According to HSE06 on r2SCAN geometries, an O atom (bonded to 3 In; 2.78 Å from the defect) at an O vacancy holding two H (charge +2; as one H on metal and a hydroxyl; the missing O was bonded to 4 In; nearest metals In at 2.1 Å, In at 2.3 Å, In at 2.5 Å, In at 2.6 Å and Ga at 3.3 Å) in amorphous indium gallium zinc oxide with an atomic ratio of In:Ga:Zn = 4:1:1 (remark: such values missed their lab check; a learned potential made the glass) has a ¹⁷O quadrupole coupling C_Q (eQV_zz/h) of 5.76 MHz.

At the HSE06 + transition-state theory with r2SCAN prefactors level, chlorine substituting for oxygen in amorphous indium zinc oxide with In:Zn = 5:1 (mean over sites) (remark: a learned potential made the glass; not checked against measurements; a lower hop is often missed; one hop doesn't show how mobile it is) shows a log₁₀(k/s⁻¹) for the lowest-barrier Cl hop to another site, q = +1, 100 °C of -13.8, a log₁₀(k/s⁻¹) for the lowest-barrier Cl hop to another site, q = +1, 250 °C of -6.1 and a log₁₀(k/s⁻¹) for the lowest-barrier Cl hop to another site, q = +1, 400 °C of -1.8.

According to HSE06 on r2SCAN geometries, an H atom (neighbours Ga at 1.57 Å (which has 3 O), Zn at 1.95 Å (4 O); nearest O at 2.36 and 2.57 Å) at an O vacancy with one H 3.3 Å away (charge 0; as H on metal; the missing O was bonded to 1 Ga and 3 Zn; the metals nearest to the vacant site are Ga at 1.7 Å, In at 1.9 Å, Zn at 2.2 Å, Ga at 3.3 Å and In at 3.8 Å) in amorphous In-Ga-Zn oxide (In:Ga:Zn = 3:2:1) (remark: a learned potential made the glass; this form is never the stable one in HSE06) has a local s spin magnetization inside the PAW sphere of 0.001 electrons.

At the HSE06 level, Mg on Si's site next to S on O's site in alpha-quartz SiO2 in P3221 (charge +1, spin 1/2, about C1 symmetry, nucleus: O with 1 Si at 1.59 Å and 1 Mg at 1.86 Å, 2.53 Å from the atom with the most spin) (remark: this charge is never the stable one) shows an oxygen-17 hyperfine interaction tensor eigenvalue closest to zero of -27.0 MHz, an intermediate-magnitude principal value of the ¹⁷O hyperfine tensor of -27.4 MHz, a largest-magnitude principal value of the ¹⁷O hyperfine tensor of -86.7 MHz and a core-polarization contribution to the ¹⁷O isotropic hyperfine coupling constant of 16.0 MHz.

According to r2SCAN-D4//ωB97X-D3(BJ), the gas-phase ion-pair formation e⁻ + TeH(NMe2) → TeH⁻ + NMe2⁺ (rearranged) + e⁻ (remark: not checked against measurements) has a 0 K thermochemical threshold energy of 5.44 eV.

According to ωB97M-V//r2SCAN+rVV10, the reaction Zr(acnac)* + 3 F* → Zr vacancy + ZrF3(acnac)(g) (acnac = 4-iminopent-2-en-2-olate) at a top Zr atom (originally bonded to 6 F) on β-ZrF4(100) (1.54 nm² cell) (remark: not checked against measurements) has an etch product desorption energy of 4.36 eV.

At the HSE06 level, the (Cu_i–Ca_Al) defect complex in alpha-alumina in R-3c, #167 (charge +1, spin 1/2, about C1 symmetry, nucleus: O with 4 Al at 1.93 to 2.10 Å and 1 Cu at 2.02 Å, 2.02 Å from the atom with the most spin) shows an oxygen-17 hyperfine interaction tensor eigenvalue closest to zero of -5.85 MHz, an intermediate-magnitude principal value of the ¹⁷O hyperfine tensor of -5.98 MHz, a largest-magnitude principal value of the ¹⁷O hyperfine tensor of -25.8 MHz and a core-polarization contribution to the ¹⁷O isotropic hyperfine coupling constant of 4.60 MHz.

At the DLPNO-CCSD(T)/CBS//B3LYP-D4 plus ωB97M-V/SMD solvation level, the wet-etch step in which HF in water breaks the Si-O bond of the SiO2 cluster model Si(OH)3-OSi(OH)3 (1 further explicit water, etchant at 1 mol/L, associative path) (remark: this method missed its lab check; the change with temperature is unreliable) shows a log10 of the per-bond transition state theory rate in s⁻¹ at 80 °C in 1 M etchant of -0.1.

At the r2SCAN ΔSCF on HSE06 geometries level, a Si atom (bonded to 2 O at 1.64 to 1.66 Å, 1 N at 1.80 Å and 1 Si at 2.58 Å; 1.5 Å from the defect's centre; 2.6 Å into the amorphous SiO2 from the interface at the Si face (0001) of 4H-SiC) at an O vacancy (charge 0; 3.9 Å into the amorphous SiO2 from the interface at the Si face (0001) of 4H-SiC) in a stack of SiO2/4H-SiC structure (polar faces) after nitridation (remark: atoms' shifts narrowly missed their lab check; one small model of the interface; the frozen core made Si's shifts 12% too large in test molecules) shows an E_B(Si 2p, with defect) − E_B(Si 2p, same atom without defect) of -0.74 eV.

According to RPBE//r2SCAN+rVV10, the reaction La* + 3 Cl* + N2H4(g) → La vacancy + LaCl3(N2H4)(g) at a top La atom (originally bonded to 8 Cl) on LaCl3(10-10) (1.96 nm² cell) (remark: not checked against measurements) has a ΔE_rxn per atom removed (overall reaction) of 1.30 eV.

According to HSE06-D3(BJ)//r2SCAN+rVV10, the reaction Pd* + 2 Cl* + 2 HI(g) → Pd vacancy + PdI2(g) + 2 HCl(g) at a top Pd atom (originally bonded to 4 Cl) on alpha-PdCl2(110) (1.55 nm² cell) (remark: r2SCAN+rVV10 missed its lab check on which materials etch; another spin state is close in energy) has a ΔE_rxn per atom removed (overall reaction) of 4.16 eV.

According to r2SCAN on HSE06 geometries, a substitutional vanadium impurity at the zirconium site in baddeleyite (zirconia) (charge 0, spin 1/2, about C1 symmetry, nucleus: O with 1 V at 1.76 Å and 2 Zr at 2.27 to 2.28 Å, 1.76 Å from the atom with the most spin) (remark: in a test radical the isotropic part was over 25% off the all-electron value) has a ¹⁷O hyperfine coupling (A_xx + A_yy + A_zz)/3 of 10.0 MHz and an anisotropic part b of the ¹⁷O hyperfine interaction (A∥ = a_iso + 2b) of 3.67 MHz.

At the r2SCAN+rVV10 level, a substrate-free Hf0.5Zr0.5O2 film 8 cation layers thick, cut parallel to the (112) plane of the tetragonal P42/nmc crystal (indexed on a 3.6 × 3.6 × 5.2 Å cell, Hf and Zr in alternate planes, at -1.5% biaxial strain, bare) (remark: not checked against measurements; the k-mesh can miss a band edge) shows an IP (average of both sides) of 6.31 eV, an electron affinity averaged over both surfaces of 2.52 eV and a calculated band gap E_g (counting any surface states) of 3.79 eV.

At the r2SCAN+rVV10 level, HNMe2 adsorbed on GaAs(100)-(2×2), ending in As-S pairs (coverage 0.78 per nm², intact) (remark: not checked against measurements) shows an adsorbate binding energy E_b (more negative = stronger binding) of -1.06 eV.

According to RPBE on rescaled PBEsol geometries, the ledge along [011] on the (100)-oriented surface of Al (aluminum) in Fm-3m, #225 (unreconstructed, one layer high) (remark: not checked against measurements; not converged with the slab's thickness or the k-mesh; not resolved from the numerical error) has an inverse-square step repulsion constant A (A/w² contribution to the step energy per length at separation w) of -2 meV Å.

According to r²SCAN, a Ga atom (bonded to 5 O; 3.24 Å from the defect) at an O vacancy holding one H (charge -1; as H on metal; the missing O was bonded to 1 In and 2 Ga; nearest metals Ga at 1.7 Å, In at 2.0 Å, Ga at 3.0 Å, Ga at 3.5 Å and Ga at 3.5 Å) in a-In-Ga-O (cation ratio In:Ga = 1:1) (remark: such values missed their lab check; a learned potential made the glass; it may ionize in a larger cell; metals trap two of the electrons, and in HSE06 such forms are almost never as stable as charge +1; includes a lasting rearrangement of the glass) has a nuclear quadrupole coupling constant C_Q of ⁷¹Ga of 16.6 MHz and an electric field gradient asymmetry parameter of 0.76.